Calculated properties

HBr (No. 107)
functional: MS2
remark: doubtful: it includes the strain energy of another functional's geometry
ΔE (vs. Cmc21 phase): 20.58 meV/atom